r²SCAN with spin-orbit coupling predicts that AlZnRb2As2Br (I-4m2) has a bandgap computed using r2SCAN with SOC of 0.95 eV.